- HfO2 (space group Pca2_1, orthorhombic), Mg-on-Hf substitution (Mg_Hf), net magnetization 0 μB (q = 0), 1 μB (q = -1): r2SCAN meta-GGA (remark: one charge is never the lowest (negative U); such values missed their lab check) relaxation energy (charge -1, from the geometry of charge 0) 4.04 eV